Computed values

| Formula | Space group | System | Functional | Electronic density of states near the Fermi level (within about 0.4 eV) [states/eV per atom] | Spin polarization near the Fermi level [%] | Total spin moment per cell [μB] | Maximum local spin moment [μB] |
|---|---|---|---|---|---|---|---|
| FeCo5Ga2 | I4/mmm | Ge substituting for Ga, 1 in 8 | vdW-DF2 | 0.927 | -52.76 | 35.06 | 2.658 |